First-principles data

| formula | space group | functional | electron effective mass [electron masses] |
|---|---|---|---|
| Ge2SSn2Te3 | Pm | rVV10 | 0.22 |